Oxygen at the carbon position adjacent to phosphorus at the silicon position in 4H-silicon carbide (4H polytype, charge +2, spin 1/2, on the hexagonal site of C and the quasi-cubic site of Si, about Cs symmetry, nucleus: C with 1 P at 1.78 Å and 3 Si at 1.91 to 1.93 Å, 1.78 Å from the atom with the most spin, mean of 3 alike) was studied in HSE06, where its principal ¹³C hyperfine value (smallest in size) equals 0.20 MHz, its principal ¹³C hyperfine value (middle in size) equals 0.38 MHz, its principal ¹³C hyperfine value (largest in size) equals 20.2 MHz and its core-polarization part of the isotropic ¹³C hyperfine coupling equals -5.79 MHz. Within HSE06, a substitutional boron dopant adjacent to a vacancy in cubic diamond (carbon) (charge -1, spin 1, about C3v symmetry, nucleus: C with 4 C at 1.54 to 1.55 Å, 2.45 Å from the atom with the most spin, mean of 6 alike) is found to have a principal ¹³C hyperfine value (smallest in size) of 12.1 MHz, a principal ¹³C hyperfine value (middle in size) of 12.2 MHz, a principal ¹³C hyperfine value (largest in size) of 18.2 MHz and a core-polarization part of the isotropic ¹³C hyperfine coupling of -1.84 MHz.